PBEsol gives Sc in the Σ = 5 (210) symmetric tilt boundary of fcc Ir, tilt axis [001] (1.21 solute atoms per nm²) (remark: the same calculation in r2SCAN missed its lab check) a segregation energy from its most stable site in bulk Ir (negative if bound) (most stable site) of -0.81 eV.